Calculated properties

With SevenNet-l3i5 (machine-learned potential), we obtain for CoNi2Ga (P4/mmm) (-3% biaxial strain in the (001) plane) a volume of 11.2 Å³/atom.
With DFT-r2SCAN, we obtain for Hf₂OCl₅ (I4/mmm, No. 139) a volume of 27.3 Å³/atom.